DFT results

## SrMg2Sn2 (I4/mmm), +2.4% uniaxial strain along [110]
HSE06 results
density of states within about 0.2 eV of the Fermi level: 0.231 states/eV per atom
energy relative to the unstrained cell: 2.175 meV/atom
uniaxial stress, positive in tension: 1.004 GPa

## Al2Ga2N2AsSb (Pmm2)
PBEsol results
remark: doubtful: the cell and its end members may not have kept one structure
energy of mixing from Al4N2AsSb and Ga4N2AsSb in the Pmm2 structure: -44.98 meV/atom